[PET-OMAD-S+D3(BJ) (machine-learned potential)] P2S3 [Pnma]: V/N = 17.8 Å3/atom
[DFT (PBEsol)] MoAg2 [Cmcm]: density of states N(E) averaged over approximately E_F ± 0.2 eV = 0.891 states/eV per atom